DFT results

compound & case & functional & remark & result \\
\hline
O vacancy with 2 H atoms added near the interface between orthorhombic Hf0.5Zr0.5O2(100) and amorphous SiO2 & at a depth of 3.0 Å in orthorhombic Hf0.5Zr0.5O2, measured from interface 1 & r2SCAN & one site in one model; a nearby site is lower; a lower state of another sort isn't counted; not checked against measurements & EB (positive = exothermic binding) from 2 atomic H, same charge +2 on both sides of the reaction 4.52 eV; binding energy (positive if bound) relative to 2 free H atoms (Fermi level at mid-gap of orthorhombic Hf0.5Zr0.5O2) 4.52 eV \\
O vacancy with 2 added H atoms near the amorphous SiO2/amorphous InGaZnO4 interface & at a depth of 6.3 Å in amorphous InGaZnO4 from interface 2 & HISS & one site in one model; an unsure charge correction; a lower structure may be missing; the passivant doesn't stay bonded at the defect; includes a wider rearrangement of the stack; its depth differs with its charge; not checked against measurements & binding energy of 2 H relative to free atoms (positive = bound), with the Fermi level at the valence band maximum of amorphous InGaZnO4 11.79 eV; total energy gain from adding 2 free H atoms, with the Fermi level in the middle of the gap of amorphous InGaZnO4 8.24 eV \\
missing nitrogen atom with 2 added hydrogen atoms near the interface of Si3N4 with the polar faces of GaN & GaN(000-1)/a-Si3N4, N face, interface 2, distance 1.4 Å into a-Si3N4 & r2SCAN & one site in one model; the passivant doesn't stay bonded at the defect; not checked against measurements & binding energy relative to 2 atomic H (positive if bound), EF = 0 at the GaN VBM 8.31 eV \\